DFT results

the aqueous cleavage of the Si-O bond of Si(OH)3-OAl(OH)3⁻ (a cluster model of a silicate of Al) by HF (plus 3 explicit H2O, etchant conc. 1 M, proceeding associatively) was studied in PBE0-D3(BJ)/SMD//B3LYP-D4 (remark: this method missed its lab check; the metal has fewer neighbors than in many solids, so may react far more easily than its film; the metal may hold too few waters; forms with a further bridge, which can be much lower, were left out), where its overall free-energy barrier ΔG‡ (25 °C, largest climb from the reactants or any earlier minimum) equals 64.1 kJ/mol and its log₁₀(k_TST/s⁻¹) per bond (25 °C, [etchant] = 1 M) equals 1.6.